Compound  Symmetry  System  observed  Functional  Remark  Result
tetragonal Au2Sn  I4/mmm  -  -  hybrid DFT (HSE06)  -  density of states within about 0.2 eV of the Fermi level 0.267 states/eV per atom; mean Fermi velocity 12.34 10⁵ m/s
trigonal CrKO8S2  P-3  -  -  DFT (r2SCAN)  -  largest spin moment on one atom 2.569 μB
rhombohedral S6Sn2Ti  R-3  -  -  HSE06+D3  -  lattice constant a 6.215 Å; lattice constant c 18.04 Å; density 3.943 g/cm³; mean distance to the nearest neighbour 2.475 Å; mean spacing of the layers 6.014 Å
trigonal Fe2Ga3(0001) slab  P-3m1  14.6 Å film  -  PBEsol+DMFT  -  largest lasting moment of a d shell in the paramagnet 1.803 μB; largest instantaneous moment of a d shell 2.313 μB
tetragonal LaMnNSi  P4/nmm  vanadium-for-manganese substitution, 1 in 8  -  DFT (r2SCAN)  doubtful  substitution energy -0.28 eV
tetragonal Br7Mn2Rb3  I4/mmm  -  -  DFT-LDA  not the ground state  net magnetic moment 0.83 μB/atom
BaMnP2O7  P-1  neutral P-on-Mn antisite, 44-atom cell  -  PBEsol+DMFT  -  largest lasting moment of a d shell in the paramagnet 4.875 μB; largest instantaneous moment of a d shell 4.888 μB
NiAs-type aluminum arsenide  -  point defect Co_Al, 1 in 18  -  DFT (PBEsol)  -  substitution energy 0.75 eV
orthorhombic B2Ir2Sr  Fddd  point defect Vac_Sr⁰, 30-atom cell  -  hybrid DFT (HSE06)  -  density of states within about 0.4 eV of the Fermi level 0.156 states/eV per atom
orthorhombic SbSc5Si2  Fmmm  point defect Ti_Sc (9-fold site), 1 in 20  -  DFT (PBEsol)  -  density of states within about 0.4 eV of the Fermi level 1.146 states/eV per atom; spin polarisation near the Fermi level 7.41 %; net spin moment of the cell 7.501 μB; largest spin moment on one atom 0.666 μB
Cd2SeTe  Pmm2  S substituting for Se (site 2 of 3), 1 in 6  -  DFT (PBEsol)  -  theoretical widest gap near the Fermi level 0.426 eV; theoretical gap between filled and empty levels 0.426 eV
Ba2LaRh  P4/nmm  (100) surface, 6.1 Å film  -  HISS+SOC  doubtful: it includes the strain energy of another functional's geometry  surface energy 0.55 J/m2
orthorhombic GeNbTa(001) slab  Pnma  4.2 Å film  -  DFT (r2SCAN)  -  density of states within about 0.2 eV of the Fermi level 0.493 states/eV per atom
orthorhombic silver indium telluride(010) slab  Pna21  13.6 Å film  -  DFT (PBEsol)  -  electron affinity 4.19 eV
Cs10AgAuO4Te2  I4/mmm  -  -  rMS-RPBEl  doubtful  hole mass (harmonic mean over directions) 1.990 m_e
triclinic P4Zr7  P-1  point defect Se_P (site 4 of 4), 1 in 16  -  hybrid DFT (HSE06)  -  density of states within about 0.4 eV of the Fermi level 0.463 states/eV per atom
tetragonal strontium orthostannate  P42/ncm  point defect W_Sn, 1 in 4  -  DFT (r2SCAN)  -  net spin moment of the cell 2 μB; largest spin moment on one atom 1.023 μB
tetragonal Co2CuRu  P4/mmm  point defect Ag_Cu, 1 in 8  -  DFT (PBEsol)  -  substitution energy 1.02 eV
trigonal CoMoNi  P3m1  -  -  DFT (PBEsol)  -  lattice constant a 2.602 Å; lattice constant c 6.211 Å; density 9.737 g/cm³; mean distance to the nearest neighbour 2.509 Å; shortest distance between two atoms 2.481 Å
monoclinic Al3As4Ca4GaO4  Cm  -  -  hybrid DFT (HSE06)  -  density 3.739 g/cm³; mean distance to the nearest neighbour 2.086 Å; lattice constant a 23.75 Å; lattice constant b 3.899 Å; lattice constant c 6.751 Å; β of the conventional cell 106.5 °
SC16 gallium arsenide(001) slab  -  3.5 Å film  GaAs (F-43m): surface energy = 0.76 J/m² (single crystal, (110) face, double cantilever beam)  DFT-LDA  doubtful: it includes the strain energy of another functional's geometry  surface energy 0.47 J/m2
triclinic antimony phosphide  P-1  freestanding sheet, 4 layers  -  DFT (r2SCAN)  -  theoretical band gap 0.00 eV
chalcopyrite zinc germanium arsenide  -  point defect Na_Ge, 25% Na  -  mBJ  -  theoretical gap between filled and empty levels 0.000 eV
tetragonal AsSi2Sr5  I4/mcm  -  -  DFT-LDA  -  density of states within about 0.4 eV of the Fermi level 0.359 states/eV per atom